* an S vacancy with added 2 F near the interface of amorphous HfO2 on monolayer WS2, 1.5 Å into the monolayer WS2 from interface 1: TASK (remark: one site in one model; includes a wider rearrangement of the stack; involves a charge at which the stack's own anions bond to each other; the same calculation in HSE06 missed its lab check) transition level above valence band of monolayer WS2 (+2/0) 0.01 eV